DFT results

We ran rev-vdW-DF2 on the reaction HBr* + O* → OH* + Br* on Si-terminated hexagonal MoSi2(10-11) (remark: this method missed its lab check) and found that its activation barrier from the separately adsorbed reactants is 0.16 eV.

When the reaction Rh(CH2CHCH2)(CO)2* + H* → Rh(CO)2* + CH3CHCH2* on Rh(111) is calculated with rev-vdW-DF2 (remark: this method missed its lab check; DFT didn't follow the whole path), the activation barrier from the separately adsorbed reactants is 1.15 eV.

When the conversion of adsorbed CHCHCHCHCC and adsorbed oxygen into adsorbed CCHCHCHCC and adsorbed OH on Mo(111) is calculated with rev-vdW-DF2 (remark: this method missed its lab check), the activation barrier from the separately adsorbed reactants is 0.63 eV.

When the reaction H2O* + O* → 2 OH* on Si-terminated IrSi(011) (axes b < a < c) is calculated with rev-vdW-DF2 (remark: this method missed its lab check), the activation barrier from the separately adsorbed reactants is 0.02 eV.

When the reaction Ir(cod)(Cp)* + O* → Ir(cod)* + cyclo[CH(O)CHCHCHCH]* on Ir(111) (cod: 1,5-cyclooctadiene) is calculated with optB88-vdW//rev-vdW-DF2 (remark: the same calculation in rev-vdW-DF2 missed its lab check; the path may rise further; only an estimate, as no saddle converged), the activation barrier from the separately adsorbed reactants is 1.41 eV.

We ran RPBE//rev-vdW-DF2 on the conversion of adsorbed CH$_{2}$C(CH$_{2}$)O and adsorbed oxygen into adsorbed CH$_{2}$C(CH)O and adsorbed OH on Ru(10-15) and found that its activation barrier from the separately adsorbed reactants is 1.87 eV.

We ran r2SCAN+rVV10//rev-vdW-DF2 on CuH(ad) + H(ad) → Cu(ad) + H$_{2}$(ad) on Cu(111) (remark: the same calculation in rev-vdW-DF2 missed its lab check) and found that its activation barrier from the separately adsorbed reactants is 0.86 eV.

When the conversion of adsorbed CH$_{3}$C(CH$_{3}$)N and adsorbed oxygen into adsorbed CH$_{3}$C(CH$_{2}$)N and adsorbed OH on W(110) is calculated with RPBE//rev-vdW-DF2, the activation barrier from the separately adsorbed reactants is 1.42 eV.

When the step NH$_{3}$* + Br* → NH$_{2}$* + HBr* on NbSi$_{2}$(10-12) with Si termination is calculated with r2SCAN+rVV10//rev-vdW-DF2 (remark: the same calculation in rev-vdW-DF2 missed its lab check), the activation barrier from the separately adsorbed reactants is 1.37 eV.

When the step NH$_{2}$* + O* → NH* + OH* on RuAl(100) with Al termination is calculated with RPBE//rev-vdW-DF2 (remark: a lower minimum lies just before the saddle), the activation barrier from the separately adsorbed reactants is 0.77 eV.

When the reaction Ni(CH$_{2}$CHCH$_{2}$)$_{2}$* + H* → Ni(CH$_{2}$CHCH$_{2}$)* + CH$_{3}$CHCH$_{2}$* on the Al/Ni-terminated NiAl(110) surface is calculated with optB88-vdW//rev-vdW-DF2 (remark: the same calculation in rev-vdW-DF2 missed its lab check), the activation barrier from the separately adsorbed reactants is 0.60 eV.

We ran rev-vdW-DF2 on the reaction SiN(CH3)2* + H* → HN(CH3)2* + Si* on Si-terminated NiSi2(111) (remark: this method missed its lab check; the saddle is only one stage's, and another may be higher; DFT didn't follow the whole path) and found that its activation barrier from the separately adsorbed reactants is 0.93 eV.

When the reaction NH3* + O* → NH2* + OH* on Ni(111) is calculated with optB88-vdW//rev-vdW-DF2 (remark: the same calculation in rev-vdW-DF2 missed its lab check; a lower minimum lies just before the saddle), the activation barrier from the separately adsorbed reactants is 1.00 eV.

When Mo(NH$_{2}$)F$_{4}$* + H* → Mo(NH$_{2}$)F$_{3}$* + HF* on the Mo/N-terminated β-Mo$_{2}$N(001) surface is calculated with r2SCAN+rVV10//rev-vdW-DF2 (remark: the same calculation in rev-vdW-DF2 missed its lab check; may include the slab's own magnetism; the barrier may be too low, as DFT didn't follow the whole path), the activation barrier from the separately adsorbed reactants is 2.30 eV.

We ran RPBE//rev-vdW-DF2 on the step Ta(CH$_{3}$O)$_{2}$* + H* → Ta(CH$_{3}$O)* + CH$_{3}$OH* on TaSi$_{2}$(10-12) with Si termination (remark: a lower path, on which other bonds change too, may exist) and found that its activation barrier from the separately adsorbed reactants is 1.67 eV.

We ran r2SCAN+rVV10//rev-vdW-DF2 on the AlH$_{3}$* + ScCl$_{3}$* → AlH$_{3}$Cl* + ScCl$_{2}$* step on the (111) surface of Al$_{3}$Sc with mixed Al/Sc termination (remark: the same calculation in rev-vdW-DF2 missed its lab check; the saddle is only one stage's, and another may be higher; DFT didn't follow the whole path; the top lies below the separated reactants or products) and found that its activation barrier from the separately adsorbed reactants is 0.61 eV.